compound; space group; system; theory; remark; result
F loss from MoF₅* to give MoF₄* and F* on the Si-terminated (112) facet of tetragonal-phase MoSi₂ already carrying 7.3 H adatoms per nm²; -; 1.24 nm² cell; r2SCAN+rVV10//rev-vdW-DF2; "the same calculation in rev-vdW-DF2 missed its lab check on clean surfaces' barriers; the surface itself rearranges; the layer rearranges into a higher form than its reference, and a lower one may exist; no saddle, as the path falls straight to the products; further bonds break past the saddle"; proposed-path barrier height above the adsorbed initial state 0.42 eV
a-In–Ga–Zn–O with cation ratio In:Ga:Zn = 5:1:3; -; "metal with a share of the trapped electrons at interstitial H (charge -1; with two electrons trapped on metals)"; r2SCAN meta-GGA; "such values missed their lab check; a learned potential made the glass; most sites may ionize in a larger cell; most sites include a lasting rearrangement of the glass; most sites are probably less stable than at charge +1"; "mean absolute ⁶⁷Zn NQCC (C_Q) across 5 sites where that atom is Zn 20.7 MHz; ⁶⁷Zn NMR quadrupolar coupling magnitude abs(C_Q), lowest of 5 Zn sites 17.7 MHz; 5-site maximum of the magnitude of C_Q = eQV_zz/h for Zn-67 where the atom in question is Zn 22.8 MHz; spread (1 s.d.) in the absolute value of the nuclear quadrupole coupling constant C_Q of ⁶⁷Zn among 5 sites where the atom is zinc 2.5 MHz"
Ti segregated to the Σ11 (113)[11̄0] symmetric tilt GB in face-centred cubic Ir; -; substituting for Ir, 1.17 solute atoms per nm²; PBEsol + spin-orbit coupling + Landauer transport; "the same calculation in r2SCAN missed its lab check on pure metals' clean boundaries; the solute hardly binds there; the solute's site lies off the boundary plane; may not be converged"; "additional specific resistance due to the solute 0.086 fΩ m²; area-normalized resistance 0.415 fΩ m²; ⟨R⟩, average electron reflection probability 44.6 %; area-normalised Landauer conductance, G/A 1.075 ×10¹⁵ S/m²"
HfOsSi; Ima2, No. 46; r2SCAN structure, axes c < a < b; r2SCAN + spin-orbit coupling; -; ⟨vF⟩ 3.86 ×10⁵ m/s
the gas-phase dissociative ionization e⁻ + BH(OiPr) → BH + OiPr⁺ (rearranged) + 2 e⁻; -; -; PBE0-D3(BJ)//ωB97X-D3(BJ); not checked against measurements; reaction threshold energy from thermochemistry at 0 K 11.01 eV
amorphous Ta2O5; -; reaction Ta-O + H2 → Ta-H + H-O of one molecule with one Ta-O bond, at one 1.98 Å bond picked for a low transition state and for a low product, with the attacked Ta bonded to 5 O, and the leaving O to 2 Ta at an angle of 105° to the bond; PBE0-D3(BJ) on r2SCAN+rVV10 geometries; "the same calculation in r2SCAN+rVV10 missed its lab check on reaction energies; a learned potential made the glass; other bonds change too; the search is unsure in glasses with a metal; reducing the cations instead may be far more favourable; the attacked bond doesn't fully break"; overall reaction energy from the free gas molecule and guest-free glass to the product (negative if downhill) 0.10 eV
a-In–Ga–Zn–O with cation ratio In:Ga:Zn = 1:3:6; -; "Ga atom (bonded to 4 O; 2.21 Å from the defect) at interstitial H (charge -1; as H on metal; nearest metals Ga at 1.7 Å, Zn at 1.8 Å, Ga at 2.2 Å, Ga at 2.6 Å and In at 3.5 Å)"; r2SCAN meta-GGA; "not checked against measurements; a learned potential made the glass; usually not the lowest form at this charge; without the cell's charged background, about 0.2 eV higher per unit of positive charge; with the core hole its sign may differ"; "initial-state ΔBE(Ga 1s) vs. the Ga mean in the defect-free film -0.36 eV; ΔEB(Ga 1s, initial state) with respect to the same site in the defect-free cell -0.06 eV"
rearranged form of amorphous InGaZnO4 with OH; -; recoil ejection of Ga(OH) from the surface, kick along the outward normal to the group Ga(OH) as a whole, which has 3 Ga-O bonds to the surface and whose Ga lies 2.48 Å below the highest atom, 1.16 nm² cell at 0 K, one trajectory after a recoil of 16.61 eV; r2SCAN molecular dynamics; "may be off, as the trajectory didn't conserve energy well; a learned potential made the glass"; "maximum attractive force on the departing Ga(OH) 5.42 eV/Å; Ga(OH) displacement along the outward normal at peak force 1.26 angstrom; emission angle θ with respect to the surface normal as the GaO(OH) comes clear 55 °; lateral kinetic energy of GaO(OH) as it clears the surface 1.95 eV; rotational and vibrational kinetic energy of GaO(OH) on leaving the surface 0.66 eV; slab kinetic energy at the moment of GaO(OH) escape 1.97 eV"
Si(111) with one H on each top Si atom; -; etch step (*Si)3SiH + HF(g) + HF(g) → (*Si)3SiF + HF(g) + H2(g) (HF replacing H, with a second HF as the proton's relay), 1.15 nm² cell; transition-state theory on ωB97M-V//r2SCAN+rVV10; r2SCAN+rVV10 missed its lab check on barriers; "log10 of the surface reaction rate constant in s⁻¹ at 25 °C, from the adsorbed state -12.9; log10 of the surface reaction rate constant in s⁻¹ at 250 °C, from the adsorbed state -2.6; log10 of the surface reaction rate constant in s⁻¹ at 600 °C, from the adsorbed state 2.7"
ordered Ge₀.₂₅Si₀.₇₅; P4̄m2, No. 115; C_Si center, an ordered alloy, on the 1c site with 4 Si neighbours at a mean 2.36 Å; HSE06 hybrid DFT; this method missed its lab check; only stable charge state 0.00 e
PCl₃ bound to hydroxylated α-Al₂O₃(0001), areal density of bridging OH 15.3/nm²; -; coverage 0.73 per nm², intact; HSE06-D3//r2SCAN+rVV10; "not checked against measurements; at best metastable, as a reacted form is lower in r2SCAN+rVV10"; adsorption energy (negative if bound) -0.69 eV
RhSn4; I41/acd; r2SCAN structure; r2SCAN + spin-orbit coupling; -; "ρ₀λ product along a (constant mean free path approximation) 22.1 ×10⁻¹⁶ Ω m²; ρ₀λ product along c (constant mean free path approximation) 27.9 ×10⁻¹⁶ Ω m²; resistivity × mean free path (constant MFP, based on direction-averaged conductivity) 23.7 ×10⁻¹⁶ Ω m²"
bare Rh(111); -; F atom (bonded to C) of intact adsorbed CF, coverage 1.01 per nm²; r2SCAN+rVV10; -; "F-C bond distance 1.32 angstrom; perpendicular height above the outermost heavy atom of the adsorbate-free substrate 2.6 angstrom"
beta-Si3N4; P63/m; interstitial Fe, net spin 3 μB at charge +1 and 2 μB at charge 0; r2SCAN meta-GGA; such energies were too low in their lab check; "vertical PL energy, conduction band electron captured by the defect at q = +1 0.88 eV; vertical excitation energy from the defect level to the CBM, initial charge state 0 1.87 eV; vertical transition energy for radiative hole capture, initial charge state 0 3.11 eV; vertical absorption energy for exciting a valence band electron to the defect at charge +1 4.11 eV"
V_O–N complex near the a-SiO₂/a-InGaZnO₄ interface, model 2; -; 1.3 Å into the amorphous InGaZnO4 from interface 2; HSE06 hybrid DFT; one site in one model; "net spin polarization N↑ − N↓ in charge state +1 0.00 μB; shortest interatomic distance from the N atom to a bonded neighbour, O, charge state +1 1.502 angstrom; IAO charge on the nitrogen atom (q = +1) -0.69 e"
aqueous protolysis reaction [CeF(H₂O)₇]³⁺ ⇄ [CeF(OH)(H₂O)₆]²⁺ + H⁺; -; -; PBE0-D3(BJ)/SMD//B3LYP-D4 with 12 explicit outer waters; "the same calculation in ωB97M-V/SMD missed its lab check; the method's mean absolute error on like measurements is 2.2 log units"; pKa value at 25 °C 0.8